Simulation summary

reduced-density amorphous InGaZnO4 (ρ = 5.24 g cm⁻³), Ga atom (bonded to 4 O; 3.18 Å from the defect) at interstitial H (charge -1; as H on metal; nearest metals Ga at 1.6 Å, Zn at 3.1 Å, Zn at 3.2 Å, Ga at 3.2 Å and Zn at 3.3 Å) / r2SCAN (remark: not checked against measurements; a learned potential made the glass; usually not the lowest form at this charge; without the cell's charged background, about 0.2 eV higher per unit of positive charge; with the core hole its sign may differ) / initial-state Ga 1s core-level shift (CLS) from the mean Ga binding energy in the defect-free film: 0.04 eV / change in the atom's initial-state Ga 1s binding energy on introducing the defect: -0.06 eV